[rVV10] InGaSSe (R3m), +0.8% biaxial strain in the (0001) plane: energy difference ΔE with respect to the unstrained lattice = 0.896 meV per atom, half-trace of the in-plane stress tensor (compression negative) = 0.674 GPa
[r2SCAN meta-GGA] trigonal InGeP (P3m1), +1.5% equibiaxial strain in (0001), other strain components zero: energy difference ΔE with respect to the unstrained lattice = 5.105 meV per atom, half-trace of the in-plane stress tensor (compression negative) = 2.256 GPa
[Stillinger-Weber (force field)] hexagonal CdTe, strained +3.6% in shear between [11-20] and [1-100]: energy difference ΔE with respect to the unstrained lattice = 2.156 meV per atom, shear stress = 0.559 GPa
[PET-OMAD-S (machine-learned potential)] Ca2B2SiO7 (P-421m), -1% uniaxial strain along [100]: energy difference ΔE with respect to the unstrained lattice = 0.777 meV per atom, applied uniaxial stress (σ > 0 for tension) = -2.478 GPa
[MACE-MPA-0 (machine-learned potential)] trigonal CsGeO6Cl (P312), ε = +1.6% along [11-20], all other strain components zero: energy difference ΔE with respect to the unstrained lattice = -5.776 meV per atom, applied uniaxial stress (σ > 0 for tension) = -2.109 GPa
[MACE-MPA-0 (machine-learned potential)] rhombohedral GeSi12C (R3m), +1.5% equibiaxial strain in (0001), other strain components zero: energy difference ΔE with respect to the unstrained lattice = 5.605 meV per atom, half-trace of the in-plane stress tensor (compression negative) = 3.011 GPa
[PET-OMat-S (machine-learned potential)] tetragonal RuTiTaO6 (P4_2nm), -1% biaxial strain parallel to (001): energy difference ΔE with respect to the unstrained lattice = 2.262 meV per atom, half-trace of the in-plane stress tensor (compression negative) = -3.205 GPa
[PET-MAD-S 1.6 (machine-learned potential)] In3Al2N2P3 (R3m), -3% biaxial strain in the (0001) plane, other dimensions held: energy difference ΔE with respect to the unstrained lattice = 25.60 meV per atom, half-trace of the in-plane stress tensor (compression negative) = -7.535 GPa
[PET-OMAD-S (machine-learned potential)] orthorhombic Cu3AgTiTe4 (I222), -2.4% equibiaxial strain in (001), other strain components zero: energy difference ΔE with respect to the unstrained lattice = 11.32 meV per atom, half-trace of the in-plane stress tensor (compression negative) = -3.323 GPa
[r²SCAN+rVV10] hexagonal HfSSe (P6_3mc), ε = +1.5% along [1-100], all other strain components zero: energy difference ΔE with respect to the unstrained lattice = 2.154 meV per atom, applied uniaxial stress (σ > 0 for tension) = 2.018 GPa
[PET-OMAD-S (machine-learned potential)] AuCd-type NbPt, strained +2.4% in shear between [010] and [001]: energy difference ΔE with respect to the unstrained lattice = 1.906 meV per atom, shear stress = 1.661 GPa
[PET-OMat-S (machine-learned potential)] cubic Rb2MnFeC6N6 (Fm-3m), +0.5% uniaxial deformation along [111]: energy difference ΔE with respect to the unstrained lattice = -0.002 meV per atom, applied uniaxial stress (σ > 0 for tension) = 0.046 GPa
[r2SCAN meta-GGA] Sr2Cu3O5 (Immm), -0.75% biaxial strain in the (001) plane (remark: doubtful): energy difference ΔE with respect to the unstrained lattice = 1.184 meV per atom
[MACE-MPA-0+D3(BJ) (machine-learned potential)] monoclinic Hf2PtS2Se4 (Cm), ε = +2% along [001], all other strain components zero: energy difference ΔE with respect to the unstrained lattice = 1.649 meV per atom, applied uniaxial stress (σ > 0 for tension) = 1.135 GPa
[PET-OMat-S (machine-learned potential)] tetragonal Na2MnSnSe4 (I-4), -2.4% uniaxial deformation along [001] (remark: doubtful: it relaxed to a cell whose proportions differ from the given one's by over 8%): energy difference ΔE with respect to the unstrained lattice = 0.262 meV per atom, applied uniaxial stress (σ > 0 for tension) = -0.117 GPa
[MACE-MPA-0 (machine-learned potential)] monoclinic Ti3Co2Ni (C2/c), -2.25% uniaxial deformation along [001]: energy difference ΔE with respect to the unstrained lattice = 3.825 meV per atom, applied uniaxial stress (σ > 0 for tension) = -3.994 GPa
[DFT (PBEsol)] tetragonal MgSc2GeN4 (I-42m), -0.5% uniaxial deformation along [100]: energy difference ΔE with respect to the unstrained lattice = 0.090 meV per atom, applied uniaxial stress (σ > 0 for tension) = -0.396 GPa
[r2SCAN meta-GGA] rhombohedral TiBi2FeO6 (R-3), +3% biaxial strain parallel to (0001) (remark: doubtful): energy difference ΔE with respect to the unstrained lattice = 19.36 meV per atom
[r2SCAN meta-GGA] monoclinic H6InGaN2F6 (Cm), -1% biaxial strain parallel to (001): energy difference ΔE with respect to the unstrained lattice = 0.748 meV per atom, half-trace of the in-plane stress tensor (compression negative) = -0.696 GPa
[r²SCAN-L] antiperovskite Ca3SnO, ε = +1.5% along [111], all other strain components zero: energy difference ΔE with respect to the unstrained lattice = 1.734 meV per atom, applied uniaxial stress (σ > 0 for tension) = 1.967 GPa
[r2SCAN meta-GGA] LaYO3 (R-3), -0.75% biaxial strain in the (11-20) plane: energy difference ΔE with respect to the unstrained lattice = 0.981 meV per atom, half-trace of the in-plane stress tensor (compression negative) = -1.317 GPa
[MEAM (force field)] orthorhombic TiNi5 (Cmmm), +1.5% equibiaxial strain in (001), other strain components zero: energy difference ΔE with respect to the unstrained lattice = 6.024 meV per atom, half-trace of the in-plane stress tensor (compression negative) = 5.330 GPa
[PET-OMat-S (machine-learned potential)] monoclinic Sr2Ca4SeTe5 (C2/m), ε = +2% along [010], all other strain components zero: energy difference ΔE with respect to the unstrained lattice = 2.661 meV per atom, applied uniaxial stress (σ > 0 for tension) = 1.245 GPa
[r2SCAN meta-GGA] tetragonal Ta5Mn4Ir (P4/mmm), +2.4% uniaxial deformation along [110]: energy difference ΔE with respect to the unstrained lattice = 5.122 meV per atom, applied uniaxial stress (σ > 0 for tension) = 4.726 GPa
[r2SCAN meta-GGA] Zr3NiO (Cmcm), +2.25% biaxial strain in the (010) plane, other dimensions held: energy difference ΔE with respect to the unstrained lattice = 18.29 meV per atom, half-trace of the in-plane stress tensor (compression negative) = 7.785 GPa
[EAM (force field)] L10 NiFe (P4/mmm), strained +2.25% in shear between [001] and [110]: energy difference ΔE with respect to the unstrained lattice = 5.398 meV per atom, shear stress = 7.431 GPa
[PET-MAD-S 1.6 (machine-learned potential)] C15 NbCo2, ε = -3.6% along [111], all other strain components zero: energy difference ΔE with respect to the unstrained lattice = 20.83 meV per atom, applied uniaxial stress (σ > 0 for tension) = -15.74 GPa
[MACE-MPA-0 (machine-learned potential)] Y2Si2O7 (P21/m), +1% biaxial strain in the (010) plane: energy difference ΔE with respect to the unstrained lattice = 1.377 meV per atom, half-trace of the in-plane stress tensor (compression negative) = 1.658 GPa
[DFT (PBEsol)] monoclinic InAlPSb (P2_1/m), +2% biaxial strain parallel to (001) (remark: doubtful): energy difference ΔE with respect to the unstrained lattice = 5.795 meV per atom
[PET-MAD-S 1.6 (machine-learned potential)] rhombohedral Pb6CdSTe6 (R3m), +1% equibiaxial strain in (0001), other strain components zero: energy difference ΔE with respect to the unstrained lattice = 1.923 meV per atom, half-trace of the in-plane stress tensor (compression negative) = 0.903 GPa
[SevenNet-0 (machine-learned potential)] cubic Sc3InO (Pm-3m), +1.5% uniaxial deformation along [111]: energy difference ΔE with respect to the unstrained lattice = 0.884 meV per atom, applied uniaxial stress (σ > 0 for tension) = 1.115 GPa
[r2SCAN meta-GGA] Ba3SrCu4O8 (Cm), +2% biaxial strain in the (010) plane (remark: doubtful): energy difference ΔE with respect to the unstrained lattice = 6.302 meV per atom